Computed values

## fragmentation of surface-bound Mo(NH)(PF3)4 into surface-bound Mo(NH)(PF3)3 and PF3 on the (001) face of beta-Mo2N terminated by molybdenum and nitrogen
optB88-vdW//rev-vdW-DF2 results
remark: this method puts whole depositions too far uphill; a bond is so stretched that an adsorbate may be little more than its pieces
reaction energy relative to isolated adsorbed species, without coadsorbate interactions: -0.35 eV

## a-In–Ga–Zn–O with cation ratio In:Ga:Zn = 1:3:6, O atom (bonded to 1 Ga and 2 Zn; 3.02 Å from the defect) at an O vacancy holding one H (charge -1; as H on metal; the missing O was bonded to 1 Ga and 3 Zn; nearest metals Zn at 1.5 Å, Ga at 1.7 Å, Zn at 2.0 Å, Zn at 2.3 Å and Ga at 3.4 Å)
DFT (r2SCAN) results
remark: not checked against measurements; a learned potential made the glass; metals trap two of the electrons, and in HSE06 such forms are almost never as stable as charge +1; without the cell's charged background, about 0.2 eV higher per unit of positive charge; with the core hole its sign may differ
initial-state contribution to the O 1s binding energy shift from the average over O atoms in the defect-free film: -0.52 eV
defect-induced initial-state shift in the O 1s binding energy of the same atom: -0.58 eV

## diamond cubic Si in Fd-3m, Bi on Si's site next to interstitial Si, charge 0, spin 1/2, about Cs symmetry, nucleus: Si with 4 Si at 2.33 to 2.41 Å, 3.22 Å from the atom with the most spin, mean of 2 alike
hybrid DFT (HSE06) results
net unpaired spin inside the atomic Voronoi polyhedron: 0.019 electrons
l = 0 projected spin population in the atom's PAW sphere: 0.002 electrons
d contribution to the site's PAW-sphere spin magnetisation: 0.003 electrons

## perovskite BaTiO3 with 1 Mg for Ti and 2 La for Ba in 8 formula units, lowest arrangement found, stress-free, space group Cm
r2SCAN+rVV10 results
remark: not checked against measurements
O character of the VBM: 0.98
fractional contribution of titanium to the conduction band edge: 0.91
fractional contribution of oxygen to the conduction band edge: 0.07

## elementary step CH3CH(CH3)NC(CH3)NC(CH3)CH3* → CH3CH(CH3)NC(CH3)N* + CH3CCH3* over Al/Cu-terminated CuAl2(101) (θ phase)
harmonic transition-state theory on RPBE//rev-vdW-DF2 results
log10 k_f(200 °C) in s⁻¹: 5.2
log10 k_f(300 °C) in s⁻¹: 6.8
log10 k_f(400 °C) in s⁻¹: 7.8
log10 of the reverse rate constant in s⁻¹ at 300 °C, per site at unit coverages: 1.7
log10 of the reaction probability per gas-surface collision at 300 °C: -10.6

## gaseous SeCl(NHtBu), name: (tert-butylamido)chloroselenium
binary-encounter-Bethe (BEB) theory on Hartree-Fock orbitals with an ωB97M-V threshold results
remark: not checked against measurements
⟨σ_ion v⟩ for Maxwellian electrons at kT_e = 2 eV: 5.4e-16 m³/s
⟨σ_ion v⟩ for Maxwellian electrons at kT_e = 3 eV: 4e-15 m³/s
⟨σ_ion v⟩ for Maxwellian electrons at kT_e = 5 eV: 2.6e-14 m³/s
⟨σ_ion v⟩ for Maxwellian electrons at kT_e = 10 eV: 1.3e-13 m³/s

## fluorine-terminated m-HfO2(001) with a bridging F density of 7.6 nm⁻², surface Hf atom (bonded to 4 O and 2 F, and to O of the adsorbate; 1.0 Å below the adsorbate-free surface's top heavy atom) beside intact adsorbed EtOH, at a coverage of 0.95/nm²
r2SCAN on r2SCAN+rVV10 geometries results
remark: one of several forms of this termination; the surface is metastable, as it has a lower form
Bader atomic charge q(Hf) in the electronic ground state: 2.67 e
Bader charge on core-ionised Hf, counting the hole's positive charge: 2.85 e

## amorphous Si2N2O surface with 1.7 NH2/nm², 3.4 OH/nm² and 3.4 NH/nm², etch step (*NH)2(*O)Si(OH) + HF(g) → (*NH)2SiF(OH) + *OH (HF breaking the Si-O back bond), cleavage of the 1.66 Å bond of the Si initially coordinated by O at 1.62 and 1.66 Å and N at 1.70 and 1.73 Å, cell area 1.18 nm²
RPBE//r2SCAN+rVV10 results
remark: r2SCAN+rVV10 missed its lab check on barriers; a higher saddle may lie on the way; its edge-sharing tetrahedra may be unusually reactive; one patch of a glass that a learned potential made; one site of one small amorphous model; the product has a lower form; the surface is metastable, as it has a lower form
energy barrier for the reverse reaction: 1.63 eV